| Compound | Symmetry | Method | Remark | Result |
|---|---|---|---|---|
| triclinic CeHf<sub>7</sub>O<sub>16</sub> | P1 | HSE | - | electronic contribution to the dielectric constant 4.59; index of refraction 2.14; double refraction 0.045; normal-incidence reflectance below the band gap 0.132; clamped-ion polarisability 35.8 Å³ per formula unit |
| MgZn2Ti3O8 | C2/m | HSE | - | electronic contribution to the dielectric constant 5.28; index of refraction 2.30; double refraction 0.588; normal-incidence reflectance below the band gap 0.155; clamped-ion polarisability 21.4 Å³ per formula unit |
| C4H7InO5 | Cmcm | r2SCAN and r2SCAN+rVV10 | has imaginary modes | electronic contribution to the dielectric constant 2.43; index of refraction 1.56; double refraction 0.093; normal-incidence reflectance below the band gap 0.048; clamped-ion polarisability 13.3 Å³ per formula unit; maximum polar LO phonon wavenumber 3845 cm-1 |
| cubic Ba<sub>8</sub>CaB<sub>6</sub>N<sub>12</sub> | Pm-3m | r²SCAN | has imaginary modes | electronic contribution to the dielectric constant 4.14; ionic dielectric constant 14.3; index of refraction 2.04; double refraction 0.000; normal-incidence reflectance below the band gap 0.116; clamped-ion polarisability 60.6 Å³ per formula unit |
| monoclinic NbOI<sub>2</sub> (niobium oxydiiodide) | C2 | HSE | - | electronic contribution to the dielectric constant 6.39; index of refraction 2.53; double refraction 0.598; normal-incidence reflectance below the band gap 0.187; clamped-ion polarisability 16.6 Å³ per formula unit |
| orthorhombic EuMgH<sub>4</sub> | Cmc2<sub>1</sub> | HSE | - | electronic contribution to the dielectric constant 4.68; index of refraction 2.16; double refraction 0.055; normal-incidence reflectance below the band gap 0.135; clamped-ion polarisability 9.23 Å³ per formula unit |
| triclinic MgGa<sub>2</sub>TeSe<sub>3</sub> | P1 | r2SCAN and r2SCAN+rVV10 | - | electronic contribution to the dielectric constant 6.39; ionic dielectric constant 2.82; index of refraction 2.53; double refraction 0.081; normal-incidence reflectance below the band gap 0.188; clamped-ion polarisability 28.8 Å³ per formula unit |
| tetragonal Ag<sub>2</sub>CuVTe<sub>4</sub> | P-42m | HSE | - | electronic contribution to the dielectric constant 7.86; index of refraction 2.80; double refraction 0.165; normal-incidence reflectance below the band gap 0.225; clamped-ion polarisability 38.7 Å³ per formula unit |